First-principles data

1. orthorhombic TiVSi4 in #22, -3.6% biaxial strain in the (100) plane: revPBE N(E) within ~0.2 eV of EF 0.280 states/eV per atom
2. Mo2CoNiP2 in P-62m, at 4.5 GPa: PBE change in cell volume -1.742 %
3. rhombohedral ordered Ge2.5Si0.5N4 in #166, +2.25% biaxial strain in the (11-20) plane, other dimensions held: PBE (remark: doubtful) conduction-band effective mass 0.18 m0
4. natrite (soda ash), +2.4% biaxial strain in the (100) plane: PBE (remark: doubtful) harmonic average of the effective mass of holes over crystal directions 3.159 m0
5. CdPbO2 in P4mm: vdW-DF-C09 average volume per atom 16.6 A^3/atom
6. WMoGeSi3 in Amm2: r2SCAN ΔHf -0.26 eV per atom
7. tetragonal Pb2ZrSnO6 in #123: HSE06@PBE calculated VBM–CBM gap 3.53 eV
8. InGaAl2N4 in P3m1: PET-MAD-S 1.6 (machine-learned potential) ΔHf -0.94 eV per atom